Simulation summary

ωB97M-V//ωB97X-D3(BJ) predicts that gaseous SiMe2(iBu) (name: isobutyldimethylsilicon) has a Si 3p character of the orbital vacated on vertical ionization of 64 %, a Si 3s character of the orbital vacated on vertical ionization of 11 %, a H 1s character of the orbital vacated on vertical ionization of 11 %, a C 2p character of the orbital vacated on vertical ionization of 9 % and a root-mean-square (RMS) radius of the orbital from which the electron is removed in vertical ionization of 1.8 Å.